DFT results

When CdSn3O4 in Pm-3m, no. 221 is calculated with PET-OMat-S (machine-learned potential), the volume is 16.0 Å³/atom.